DFT results

NiAgIn2 in Imm2, No. 44 by PBEsol+DMFT → largest lasting moment of a d shell in the paramagnet 0.047 μB, largest instantaneous moment of a d shell 0.940 μB, mass enhancement of the quasiparticles 1.147
TiV2Ag4 in I4mm, No. 107 by PBEsol+DMFT → largest lasting moment of a d shell in the paramagnet 3.075 μB, largest instantaneous moment of a d shell 3.330 μB
Co3Pt3Ni in R3m, No. 160 by PBEsol+DMFT → largest lasting moment of a d shell in the paramagnet 1.344 μB, largest instantaneous moment of a d shell 1.806 μB, mass enhancement of the quasiparticles 2.683
L12 FePd3 in Pm-3m by PBEsol+DMFT → largest lasting moment of a d shell in the paramagnet 2.989 μB, largest instantaneous moment of a d shell 3.098 μB
Nb8Ir in Fmmm, No. 69 by PBEsol+DMFT → largest lasting moment of a d shell in the paramagnet 0.103 μB, largest instantaneous moment of a d shell 1.733 μB, mass enhancement of the quasiparticles 1.099
Fe3Ir in R-3m, No. 166, gold at the iridium position, 1 in 8 by PBEsol+DMFT → largest lasting moment of a d shell in the paramagnet 2.280 μB, largest instantaneous moment of a d shell 2.613 μB
Fe3Si in Fm-3m, Pt substituting for Si, 1 in 8 by PBEsol+DMFT → largest lasting moment of a d shell in the paramagnet 2.368 μB, largest instantaneous moment of a d shell 2.634 μB
Mn3Co5Ni2 in P4/mmm, No. 123 by PBEsol+DMFT (remark: not the ground state) → largest lasting moment of a d shell in the paramagnet 2.354 μB, largest instantaneous moment of a d shell 2.892 μB
La3Mn4Sn4 in Immm, No. 71 by PBEsol+DMFT (remark: not the ground state) → largest lasting moment of a d shell in the paramagnet 3.757 μB, largest instantaneous moment of a d shell 3.853 μB
Y2NiF8 in C2/m, No. 12, neutral vacancy on the fluorine sublattice (next to 1 Ni and 1 Y), 33-atom cell by PBEsol+DMFT → largest lasting moment of a d shell in the paramagnet 1.935 μB, largest instantaneous moment of a d shell 1.952 μB
L12 TiAl3 in Pm-3m, No. 221, tungsten at the titanium position, 6.25% W by PBEsol+DMFT → largest lasting moment of a d shell in the paramagnet 0.174 μB, largest instantaneous moment of a d shell 1.662 μB
LiLa2FeO6 in R-3, No. 148, calcium at the lanthanum position, 1 in 8 by PBEsol+DMFT (remark: not the ground state) → largest lasting moment of a d shell in the paramagnet 2.772 μB, largest instantaneous moment of a d shell 3.057 μB
La2Rh3Hg in R-3m by PBEsol+DMFT → largest lasting moment of a d shell in the paramagnet 0.059 μB, largest instantaneous moment of a d shell 1.200 μB, mass enhancement of the quasiparticles 1.111
Sc5Co4Ga in P4/mmm by PBEsol+DMFT → largest lasting moment of a d shell in the paramagnet 0.232 μB, largest instantaneous moment of a d shell 1.427 μB, mass enhancement of the quasiparticles 1.440
IrNiO4 in I41md, No. 109 by PBEsol+DMFT → largest lasting moment of a d shell in the paramagnet 0.692 μB, largest instantaneous moment of a d shell 1.369 μB, mass enhancement of the quasiparticles 2.160
CrMnSe4, freestanding sheet by PBEsol+DMFT → largest lasting moment of a d shell in the paramagnet 3.070 μB, largest instantaneous moment of a d shell 3.316 μB
NbZn in P4/nmm, No. 129 by PBEsol+DMFT → largest lasting moment of a d shell in the paramagnet 0.151 μB, largest instantaneous moment of a d shell 1.774 μB, mass enhancement of the quasiparticles 1.117
Co4NiVS8 in R3m, No. 160, neutral vacancy on the sulfur sublattice (next to 4 Co), 28-atom cell by PBEsol+DMFT → largest lasting moment of a d shell in the paramagnet 1.707 μB, largest instantaneous moment of a d shell 1.895 μB
FePtNi2 in P4/mmm, No. 123, neutral vacancy on the platinum sublattice, 32-atom cell by PBEsol+DMFT → largest lasting moment of a d shell in the paramagnet 2.774 μB, largest instantaneous moment of a d shell 2.930 μB
α-NiMoO4, magnesium at the nickel position (site 1 of 2), 1 in 4 by PBEsol+DMFT → largest lasting moment of a d shell in the paramagnet 1.833 μB, largest instantaneous moment of a d shell 1.887 μB
PdSi7O16 in P1, No. 1, far pair by PBEsol+DMFT → largest lasting moment of a d shell in the paramagnet 1.156 μB, largest instantaneous moment of a d shell 1.537 μB
3R-MoS2 in R3m by PBEsol+DMFT → largest lasting moment of a d shell in the paramagnet 0.055 μB, largest instantaneous moment of a d shell 1.726 μB
Cs2MgMnCl6 in I4/mmm, No. 139, bromine at the chlorine position, 1 in 18 by PBEsol+DMFT → largest lasting moment of a d shell in the paramagnet 4.878 μB, largest instantaneous moment of a d shell 4.891 μB
Ta3Ir in Pm-3n, No. 223, titanium at the tantalum position, 1 in 24 by PBEsol+DMFT → largest lasting moment of a d shell in the paramagnet 0.088 μB, largest instantaneous moment of a d shell 1.584 μB